Formula & Symmetry & System & Functional & Remark & Lattice contribution to the thermal conductivity along a within one grain of size 100 nm [W/mK] & Lattice thermal conductivity along the b axis within a single 100 nm grain [W/mK] & Grain-interior phonon thermal conductivity parallel to c at 100 nm grain size [W/mK] \\
\hline
calcite-type FeBO$_{3}$ & No. 167 & 600 K & r2SCAN+U & - & 6.8 & 6.8 & 5.7 \\
Sr2CaAlO4F & Fmmm & at 300 K & r²SCAN & - & 2.1 & 2.1 & 2.0 \\
tavorite-type LiV(PO$_{4}$)F & - & 300 K & r2SCAN+U & - & 2.7 & 4.0 & 2.7 \\
CaGe$_{2}$O$_{5}$ & No. 55 & 600 K & r²SCAN & - & 2.8 & 4.6 & 4.6 \\
Ga$_{2}$CrVO$_{6}$ & No. 146 & 300 K & r2SCAN+U & - & 5.9 & 5.9 & 6.2 \\
FeTa$_{2}$S$_{6}$ & No. 8 & 600 K & r2SCAN+rVV10 & - & 8.0 & 7.9 & 1.4 \\
BaGa$_{2}$Se$_{2}$S$_{2}$ & No. 66 & 300 K & r2SCAN+rVV10 & - & 4.0 & 1.6 & 1.2 \\
CrB-type MoB & - & 600 K & r²SCAN & metallic, and in good metals electrons carry most of the heat; by r2SCAN, their part is 58 W/(m K) at 300 K; the lattice part leaves out scattering by electrons, so may be too high & 16 & 13 & 15 \\